crystal, system, theory, remark, result
rutile-structured TiO₂ with 2 aluminum substituted for titanium and 1 missing oxygen atom per 8 formula units, "lowest arrangement found, (101) film at 0% biaxial strain, space group Cm, the ideal rutile cell's axes", PBEsol on r2SCAN+rVV10 geometries, not checked against measurements, average Born effective charge of O along the a axis -2.54 e; mean O BEC along b -2.54 e; average Born effective charge of O along the c axis -3.02 e
rutile TiO2 with 1 Gd for Ti and 1 interstitial H in 8 formula units, "lowest arrangement found, stress-free, space group P1, the ideal rutile cell's axes a ≤ b", PBEsol on r2SCAN+rVV10 geometries, not checked against measurements, average Born effective charge of O along the a axis -2.76 e; mean O BEC along b -2.76 e; average Born effective charge of O along the c axis -3.23 e; average Born effective charge of H along the a axis 0.88 e; mean H BEC along b 0.44 e; average Born effective charge of H along the c axis 0.34 e
rutile-structured TiO₂ with 2 aluminum substituted for titanium and 1 missing oxygen atom per 16 formula units, "lowest arrangement found, (101) film strained 50% of the way to the lattice of IrO2, space group Cm, the ideal rutile cell's axes", PBEsol on r2SCAN+rVV10 geometries, not checked against measurements; the rutile cell can't hold a distortion that may lower it; functionals give different space groups; for one orientation of the dopants, average Born effective charge of O along the a axis -2.77 e; mean O BEC along b -2.72 e; average Born effective charge of O along the c axis -3.44 e
layered Ruddlesden-Popper perovskite Sr₃Ti₂O₇, "(001) film at 0% biaxial strain, space group I4/mmm, the ideal Ruddlesden-Popper cell's axes a ≤ b", PBEsol on r2SCAN+rVV10 geometries, not checked against measurements, average Born effective charge of O along the a axis -3.07 e; mean O BEC along b -3.07 e; average Born effective charge of O along the c axis -2.82 e
B1-MgO/B1-BeO (110) superlattice, "2 and 2 cation planes in turn, stress-free, space group P1, pseudocubic axes a ≤ b", PBEsol on r2SCAN+rVV10 geometries, not checked against measurements; the rock-salt cell is probably only metastable, average Born effective charge of O along the a axis -1.91 e; mean O BEC along b -1.91 e; average Born effective charge of O along the c axis -1.86 e
"anatase TiO₂:Y,Li (1 Y replacing Ti, 1 interstitial Li, 8-formula-unit cell)", "lowest arrangement found, stress-free, space group P1, the ideal anatase cell's axes a ≤ b", PBEsol on r2SCAN+rVV10 geometries, not checked against measurements; functionals give different space groups, average Born effective charge of O along the a axis -3.01 e; mean O BEC along b -3.01 e; average Born effective charge of O along the c axis -2.66 e; average Born effective charge of Li along the a axis 0.80 e; mean Li BEC along b 0.88 e; average Born effective charge of Li along the c axis 0.86 e
"(Ba, H) co-doped rutile TiO₂ (1 Ti-site Ba and 2 interstitial H in 8 f.u.)", "lowest arrangement found, stress-free, space group Cm, the ideal rutile cell's axes a ≤ b", PBEsol on r2SCAN+rVV10 geometries, not checked against measurements; the rutile cell is partly reconstructed, average Born effective charge of O along the a axis -2.49 e; mean O BEC along b -2.65 e; average Born effective charge of O along the c axis -2.84 e; average Born effective charge of H along the a axis 0.54 e; mean H BEC along b 0.42 e; average Born effective charge of H along the c axis 0.31 e
CaHfO₃ (perovskite), "(001) film at -1% biaxial strain, space group P21/m, pseudocubic axes a ≤ b", PBEsol on r2SCAN+rVV10 geometries, not checked against measurements, average Born effective charge of O along the a axis -2.70 e; mean O BEC along b -2.64 e; average Born effective charge of O along the c axis -2.69 e